Compound, Symmetry, System, Functional, Remark, Result
MgGe2I6, No. 12, "ultrathin sheet, 2 layers", r²SCAN+rVV10, -, average distance from each atom to its closest neighbor 2.958 Å; geometric thickness (center to center of the outermost atoms) 10.48 Å; average layer-to-layer distance 6.939 Å
(100) PdMnYSi2 surface, No. 119, 8.0 Å film, r²SCAN, -, average distance from each atom to its closest neighbor 2.497 Å; film thickness measured between the outermost atomic centers 6.484 Å; smallest interatomic separation 2.304 Å
MoSn5, I4/mcm, "(100) surface, 10.7 Å film", r²SCAN, -, average distance from each atom to its closest neighbor 2.848 Å; film thickness measured between the outermost atomic centers 9.489 Å; smallest interatomic separation 2.763 Å
(100) CaK2Br4 surface, No. 12, 12.2 Å film, HSE06, -, average distance from each atom to its closest neighbor 3.024 Å; film thickness measured between the outermost atomic centers 10.18 Å; smallest interatomic separation 2.888 Å
(10-11) NiTaSi surface, No. 166, 13.2 Å film, r²SCAN, -, average distance from each atom to its closest neighbor 2.371 Å; film thickness measured between the outermost atomic centers 12.15 Å; smallest interatomic separation 2.325 Å
(10-11) Pt4Co surface, No. 166, 9.4 Å film, PBEsol, -, average distance from each atom to its closest neighbor 2.590 Å; film thickness measured between the outermost atomic centers 8.626 Å; smallest interatomic separation 2.504 Å
(001) ordered Hf0.5Zr0.5N surface, No. 59, 16.3 Å film, r²SCAN, -, average distance from each atom to its closest neighbor 2.251 Å; film thickness measured between the outermost atomic centers 15.10 Å; smallest interatomic separation 2.205 Å
(10-10) MgCN2 surface, No. 166, 4.7 Å film, r²SCAN, -, average distance from each atom to its closest neighbor 1.400 Å; film thickness measured between the outermost atomic centers 3.805 Å; smallest interatomic separation 1.173 Å
(110) RuCr3 surface, No. 123, 6.0 Å film, r²SCAN, doubtful, average distance from each atom to its closest neighbor 2.550 Å; film thickness measured between the outermost atomic centers 4.369 Å; smallest interatomic separation 2.521 Å
(101) InRu4Hf5 surface, No. 123, 9.4 Å film, r²SCAN, -, average distance from each atom to its closest neighbor 2.692 Å; film thickness measured between the outermost atomic centers 8.428 Å; smallest interatomic separation 2.515 Å
CuHfSc2, -, "slab model of the (110) surface, about 9 Å thick (on the ordered crystal's own axes), with Au for the outermost Cu", PBEsol, -, average distance from each atom to its closest neighbor 2.798 Å; geometric thickness (center to center of the outermost atoms) 6.700 Å; shortest interatomic distance between a substituted site and the remainder of the film 2.753 Å
(010) ordered Mg0.4Zn0.6S0.2Se0.8 surface, No. 8, 8.1 Å film, HSE06, -, average distance from each atom to its closest neighbor 2.401 Å; film thickness measured between the outermost atomic centers 6.637 Å; smallest interatomic separation 2.270 Å